Computed values

Within r²SCAN+U, Ba$_{8}$Mn$_{3}$Os$_{4}$WO$_{24}$ (space group R$\bar{3}$m, no. 166) is found to have a theoretical band gap of 1.2 eV.
Within DFT-HSE06, Cu2ZnCr8TiS16 (space group P-4m2) is found to have a theoretical band gap of 0.8 eV.